First-principles data

formula & symmetry & method & bulk modulus B [GPa] \\
\hline
SnGe2Si2 & No. 82 & r²SCAN+rVV10 & 75 \\
Ti3Os4Ge & Im-3m & PBEsol & 273 \\
Cu6BC5N2 & No. 156 & r²SCAN+rVV10 & 143 \\
Hg2GeSiP4 & No. 82 & r²SCAN & 80 \\